{"compound": "Al5PtCo2Ir2", "space_group": "C2/m", "system": "neutral aluminum-site vacancy (VAl) (next to 6 Al, 3 Co, 3 Ir and 2 Pt), 30-atom supercell", "method": "r2SCAN+SOC", "density of states N(E) averaged over approximately EF ± 0.4 eV [states/eV per atom]": 0.356}
{"compound": "Zn2YBaGe2", "space_group": "P63/mmc", "system": "neutral barium antisite on the yttrium site (BaY), 36-atom supercell", "method": "PBEsol", "density of states N(E) averaged over approximately EF ± 0.4 eV [states/eV per atom]": 0.525}
{"compound": "AuIrRu2Mg4", "space_group": "C2/m", "method": "r2SCAN", "remark": "doubtful: the average over energy may be far from the value at the Fermi level itself, and can even change the other way", "density of states N(E) averaged over approximately EF ± 0.4 eV [states/eV per atom]": 0.878}
{"compound": "Fe3CrTa2", "space_group": "R-3m", "system": "neutral chromium-site vacancy (VCr), 24-atom supercell", "method": "r2SCAN", "density of states N(E) averaged over approximately EF ± 0.4 eV [states/eV per atom]": 0.855, "electron spin polarization in an energy window around EF [%]": 17.45, "M_tot per cell [μ_B]": 25.22, "maximum atom-resolved spin moment [μ_B]": 2.370}
{"compound": "BiZr", "space_group": "P213", "system": "neutral interstitial carbon (C(i)), 32-atom supercell", "method": "PBEsol", "density of states N(E) averaged over approximately EF ± 0.4 eV [states/eV per atom]": 0.469}
{"compound": "Ag2Pd5", "space_group": "C2/c", "method": "rev-vdW-DF2", "density of states N(E) averaged over approximately EF ± 0.4 eV [states/eV per atom]": 1.326}
{"compound": "Au3Pt", "space_group": "C2/m", "system": "neutral platinum-site vacancy (VPt), 32-atom supercell", "method": "WC", "density of states N(E) averaged over approximately EF ± 0.4 eV [states/eV per atom]": 0.321}
{"compound": "InCaGe", "space_group": "P63/mmc", "system": "tantalum substituting for calcium (TaCa) (next to 6 Ge), doped with 6.25% tantalum", "method": "HSE06", "density of states N(E) averaged over approximately EF ± 0.4 eV [states/eV per atom]": 0.249}
{"compound": "NbO", "space_group": "Pm-3m", "system": "rhodium substituting for niobium (RhNb), doped with 16.7% rhodium", "method": "optB88-vdW", "density of states N(E) averaged over approximately EF ± 0.4 eV [states/eV per atom]": 0.398}
{"compound": "MgSc2Zn", "space_group": "P4mm", "method": "r2SCAN", "density of states N(E) averaged over approximately EF ± 0.4 eV [states/eV per atom]": 0.888}
{"compound": "FeB-type TiSi", "system": "silver substituting for silicon (AgSi), 1-in-16 replacement", "method": "vdW-DF", "density of states N(E) averaged over approximately EF ± 0.4 eV [states/eV per atom]": 0.525}
{"compound": "Cr2Ta", "space_group": "Fd-3m", "method": "LDA", "density of states N(E) averaged over approximately EF ± 0.4 eV [states/eV per atom]": 1.096}
{"compound": "marcasite-type NiSe2", "space_group": "Pnnm", "system": "platinum substituting for nickel (PtNi), 1-in-8 replacement", "method": "LDA", "density of states N(E) averaged over approximately EF ± 0.4 eV [states/eV per atom]": 0.637}
{"compound": "La2Te5", "space_group": "Cmcm", "method": "r2SCAN+D3(BJ)", "density of states N(E) averaged over approximately EF ± 0.4 eV [states/eV per atom]": 0.215}
{"compound": "Co2Rh3La2B4", "space_group": "Fmmm", "system": "neutral boron antisite on the cobalt site (BCo), 33-atom supercell", "method": "r2SCAN+rVV10", "density of states N(E) averaged over approximately EF ± 0.4 eV [states/eV per atom]": 0.356}
{"compound": "WV2O6", "space_group": "P42/mnm", "system": "Au substituting for W, 1 in 4", "method": "HSE06", "remark": "doubtful: the cell isn't fully relaxed", "density of states N(E) averaged over approximately EF ± 0.4 eV [states/eV per atom]": 0.062, "electron spin polarization in an energy window around EF [%]": 97.97, "M_tot per cell [μ_B]": 11, "maximum atom-resolved spin moment [μ_B]": 1.613}
{"compound": "HfMo2S6", "space_group": "P-31m", "method": "rev-vdW-DF2", "density of states N(E) averaged over approximately EF ± 0.4 eV [states/eV per atom]": 0.533}
{"compound": "Mg3Au2Zn2", "space_group": "Cmmm", "system": "neutral Au vacancy, 28-atom cell", "method": "PBEsol", "density of states N(E) averaged over approximately EF ± 0.4 eV [states/eV per atom]": 0.289}
{"compound": "Sn4InPd3La2", "space_group": "P-4m2", "system": "neutral palladium-site vacancy (VPd) (5-fold site), 30-atom supercell", "method": "r2SCAN", "density of states N(E) averaged over approximately EF ± 0.4 eV [states/eV per atom]": 0.425}
{"compound": "Ir2Ta", "space_group": "Pnma", "system": "titanium substituting for tantalum (TiTa), 1-in-8 replacement", "method": "OFR2", "density of states N(E) averaged over approximately EF ± 0.4 eV [states/eV per atom]": 0.565}
{"compound": "Nb3TaC2N2", "space_group": "P-6m2", "system": "neutral niobium-site vacancy (VNb) (next to 3 C and 3 N), 32-atom supercell", "method": "r2SCAN+SOC", "density of states N(E) averaged over approximately EF ± 0.4 eV [states/eV per atom]": 0.311}
{"compound": "ZnHf2", "space_group": "I4/mmm", "method": "N12", "density of states N(E) averaged over approximately EF ± 0.4 eV [states/eV per atom]": 0.727}
{"compound": "La5Ir2Sb", "space_group": "Fmmm", "system": "neutral Sb vacancy, 32-atom cell", "method": "HSE06", "density of states N(E) averaged over approximately EF ± 0.4 eV [states/eV per atom]": 0.739}
{"compound": "SrCa2Zn2", "space_group": "P4/mbm", "system": "Cd substituting for Ca, 12.5% Cd", "method": "HSE06", "density of states N(E) averaged over approximately EF ± 0.4 eV [states/eV per atom]": 0.606}
{"compound": "HfCoF6", "space_group": "Fm-3m", "system": "neutral hafnium-site vacancy (VHf), 32-atom supercell", "method": "PBEsol", "density of states N(E) averaged over approximately EF ± 0.4 eV [states/eV per atom]": 0.331, "electron spin polarization in an energy window around EF [%]": -24.84, "M_tot per cell [μ_B]": 14.76, "maximum atom-resolved spin moment [μ_B]": 2.853}
{"compound": "Th2Al2C3", "space_group": "Pnnm", "system": "Zr substituting for Th, 1 in 8", "method": "PBEsol", "density of states N(E) averaged over approximately EF ± 0.4 eV [states/eV per atom]": 0.173}
{"compound": "Ga4InP2Sb3", "space_group": "R3m", "system": "neutral gallium-site vacancy (VGa) (site 1 of 4), 30-atom supercell", "method": "PBEsol", "density of states N(E) averaged over approximately EF ± 0.4 eV [states/eV per atom]": 0.261}
{"compound": "Cu6Pd6La", "space_group": "C2/m", "system": "neutral palladium-site vacancy (VPd) (site 2 of 3), 26-atom supercell", "method": "r2SCAN", "density of states N(E) averaged over approximately EF ± 0.4 eV [states/eV per atom]": 0.307}
{"compound": "ScCuIn", "space_group": "P63/mmc", "system": "Hf substituting for Sc, 1 in 12", "method": "SCAN+rVV10", "density of states N(E) averaged over approximately EF ± 0.4 eV [states/eV per atom]": 0.613}
{"compound": "D03 Fe3Ge", "system": "copper substituting for iron (CuFe) (next to 8 Fe), 1-in-24 replacement", "method": "PBEsol", "density of states N(E) averaged over approximately EF ± 0.4 eV [states/eV per atom]": 0.866, "electron spin polarization in an energy window around EF [%]": -8.70, "M_tot per cell [μ_B]": 38.88, "maximum atom-resolved spin moment [μ_B]": 2.584}
{"compound": "Cu4In", "space_group": "C2/c", "system": "Mg substituting for In, 1 in 6", "method": "HSE06", "density of states N(E) averaged over approximately EF ± 0.4 eV [states/eV per atom]": 0.229}
{"compound": "VSi2", "space_group": "P3212", "system": "zinc substituting for silicon (Zn(Si)), 1-in-18 replacement", "method": "HSE06", "density of states N(E) averaged over approximately EF ± 0.4 eV [states/eV per atom]": 0.304}